Calculated properties

formula  space group  functional  remark  dissociative adsorption energy of N₂ with fragments on neighboring sites, relaxed and evaluated with a machine-learned potential [eV]
MgMoB₄ (112) surface  Immm, #71  PET-MAD, on structures that it relaxed and DFT didn't  on (112), next to B, Mg and Mo  -1.45
C14 MgCo₂ (10-10) surface  P6₃/mmc, #194  PET-MAD, on structures that it relaxed and DFT didn't  on (10−10), next to Co and Mg  -1.73